Simulation summary

| Crystal | Space group | System | Theory | Remark | Result | experimental value |
|---|---|---|---|---|---|---|
| PdCo | P-6m2 | - | DFT (PBE) | - | crystallographic density D_x 10.26 g cm⁻³; mean nearest-neighbour distance 2.635 Å; a-axis length 2.696 Å; unit-cell parameter c 4.253 Å; Pd–neighbour distance averaged over the 12 closest atoms 2.665 Å | - |
| 2H-WSe2 | P63/mmc | - | PBE+D3(BJ) | - | compression modulus 58 GPa | bulk modulus 72 GPa |
| WTaN | P3m1 | 3/3 SL | PET-OMat-S (machine-learned potential) | - | V/N 12.8 Å3/atom | - |
| BiAg2Li4Sb | P-4m2 | 2/2 SL | r2SCAN meta-GGA | - | crystallographic density D_x 6.328 g cm⁻³; mean nearest-neighbour distance 2.886 Å; a-axis length 4.740 Å; unit-cell parameter c 13.41 Å; Bi–neighbour distance averaged over the 8 closest atoms 2.937 Å; Sb–neighbour distance averaged over the 8 closest atoms 2.870 Å | - |
| SnCsClBr2 | Pmmm | - | r2SCAN meta-GGA | doubtful: it includes the strain energy of another functional's geometry | E_form -1.47 eV atom⁻¹ | - |
| Ni2Pd2Co | R3m | - | PET-OMat-S (machine-learned potential) | - | E_form 0.07 eV atom⁻¹ | - |
| WTaGeSi3 | Cm | - | r2SCAN meta-GGA | - | E_form -0.25 eV atom⁻¹ | - |
| Al2GaInAs3Sb | P21 | 2/2 SL | DFT (PBE) | - | harmonic mean of the directional hole effective masses 0.137 m_0 | - |
| HfZrCN | P-6m2 | 4 + 4 superlattice | DFT (PBEsol) | - | average DOS within approximately ±0.4 eV of the Fermi level 0.245 states/eV per atom | - |
| Ga2SeS | - | sheet, two layers, parallel, Se over Ga | PBE+D3(BJ) | - | theoretical min. direct gap 1.720 eV | - |
| VAlO4 | P63mc | - | DFT (PBE) | - | V/N 21.5 Å3/atom | - |
| MoTe2 | - | sheet, two layers, turned 180°, Te over Mo | r2SCAN meta-GGA | - | ionisation energy 4.97 eV | - |